Sc7Ir2Te2 [Imm2], (051) surface / DFT-r2SCAN / surface formation energy 0.98 J/m2
TaNb4Ge3 [I4/mcm], (111) surface / DFT-r2SCAN / surface formation energy 2.12 J/m2
Mg2WPt9 [P4/mmm], (111) surface / DFT-r2SCAN / surface formation energy 2.14 J/m2
Th5Rh2 [C2/c], (31-1) surface / DFT-r2SCAN / surface formation energy 1.28 J/m2
Na2ZnPtO4 [P2/m], (001) surface / DFT-r2SCAN / surface formation energy 1.15 J/m2
AgHg2AlSe4 [I-4], (110) surface / DFT-r2SCAN / surface formation energy 0.39 J/m2
Cu2CdSiSe3S [Cm], (001) surface / DFT-r2SCAN (remark: may be polar) / surface formation energy 0.96 J/m2
MgCd4S5 [I-4], (310) surface / DFT-r2SCAN / surface formation energy 0.66 J/m2
ErFe4B [P6/mmm], (20-21) surface / DFT-r2SCAN / surface formation energy 2.38 J/m2
HgGa4As4S [R3m], (11-23) surface / r²SCAN+rVV10 / surface formation energy 0.82 J/m2
MgAl2Si2 [P-3m1], (20-21) surface / DFT-r2SCAN / surface formation energy 0.85 J/m2
BaSr3O4 [Cmmm], (201) surface / DFT-r2SCAN / surface formation energy 0.52 J/m2
Y2ZrO5 [P21/c], (21-1) surface / DFT-r2SCAN (remark: may be polar) / surface formation energy 1.17 J/m2
Mn6CoOs [Cmmm], (131) surface / DFT-r2SCAN / surface formation energy 2.26 J/m2
FeTi3S6 [P-31c], (2-1-12) surface / DFT-r2SCAN / surface formation energy 0.52 J/m2
Mg3ZnTe4 [I-42m], (001) surface / DFT-r2SCAN / surface formation energy 0.53 J/m2